Computed values

| compound | space group | case | functional | remark | result |
|---|---|---|---|---|---|
| cubic SrLaAuGe | #216 | - | PET-OMat-S (machine-learned potential) | - | volume 28 Å^3/atom |
| tetragonal Sc$_6$ZrSe$_8$ | #139 | neutral Se vacancy (6-fold site), 30-atom supercell | HSE | - | N(E) within ~0.4 eV of E$_F$ 0.461 states/eV per atom |
| tetragonal BeCN$_2$ | #119 | - | PET-MAD-S 1.6 (machine-learned potential) | - | lowest q = 0 optical phonon frequency ν$_{opt}$ (minus sign if imaginary) 336.6 cm-1 |
| Ag12Zn3Ga | P4/mmm | neutral Ag vacancy (site 4 of 5), 32-atom cell, from the pure elements | LDA | doubtful: it includes the strain energy of another functional's geometry | E$_{form}$ 1.0 eV |
| Ca2MgPAs | Cmc21 | - | vdW-DF | - | volume 26 Å^3/atom |
| (100)-oriented tetragonal CaCu$_2$Al$_2$ surface | #129 | 6.2 Å thin film | LDA | doubtful: it includes the strain energy of another functional's geometry | γ$_{surf}$ 1.3 J m⁻² |
| trigonal Ti$_6$AlPb | #164 | - | r²SCAN | - | formation enthalpy -0.2 eV/atom |
| TiNiSb | F-43m | (110) surface, 8.3 Å film | HISS | doubtful: it includes the strain energy of another functional's geometry | γ$_{surf}$ 1.3 J m⁻² |